Calculated properties

DFT-HSE06 predicts that a defect pair of F incorporated on the O sublattice and Sc incorporated on the Hf sublattice in monoclinic HfO2 in No. 14 (charge -1, spin 1/2, on the O site with 3 Hf at a mean 2.08 Å, about C1 symmetry, nucleus: Hf with 7 O at 2.05 to 2.24 Å, 3.39 Å from the atom with the most spin) (remark: hardly checked against measurements for such a metal; the orbital term is left out, and may be large; the isotropic part lacks core polarization) has a ¹⁷⁷Hf isotropic hyperfine parameter a_iso of 19.5 MHz and a ¹⁷⁷Hf anisotropic hyperfine parameter b (A∥ = a + 2b) of -0.99 MHz.